DFT results

Within ωB97M-V/SMD//B3LYP-D4 with no outer waters, Ga(NO3)(OH)(H2O)4⁺ (aq) (octahedral, singlet, ligand bound by 1 O; ligand, in any protonation state: nitrate) is found to have a Ga–O(ligand) Wiberg bond index of 0.39, a Ga–hydroxido Wiberg BO of 0.68, a lowest Ga–OH2 Wiberg bond index of 0.35 and a highest WBI among the Ga–H2O bonds of 0.37.

[Ga(NO3)(H2O)5]²⁺ in aqueous solution (octahedral, singlet, ligand bound by 1 O; ligand, in any protonation state: nitrate) was studied in ωB97M-V/SMD//B3LYP-D4 with no outer waters, where its Ga–O(ligand) Wiberg bond index equals 0.44, its lowest Ga–OH2 Wiberg bond index equals 0.39 and its highest WBI among the Ga–H2O bonds equals 0.42.